Computed values

We ran r²SCAN+U shifted to the HSE06 gap on LiCoCrO4 [#15] and found that its calculated absorption onset energy minus bandgap is 0.20 eV, its lowest photon energy with direct absorption coefficient α_dir ≥ 10 μm⁻¹ is 2.26 eV, its linear absorption coefficient (direct transitions, 589 nm) is 4.5 per μm and its ideal PCE at 0.5 μm absorber thickness (direct transitions only) is 19.4 %.
When YMg4Ga2 [#65] is calculated with r2SCAN, the reflectance dip wavelength is 700 nm and the reflectance at the local minimum of the reflection spectrum is 61 %.